Calculated properties

| Crystal | Space group | Functional | Theoretical widest gap near the Fermi level [eV] | Theoretical gap between filled and empty levels [eV] | Largest spin moment on one atom [μB] |
|---|---|---|---|---|---|
| PtCuCaO4 | Imma, orthorhombic | HSE06 | 2.898 | 2.898 | 0.710 |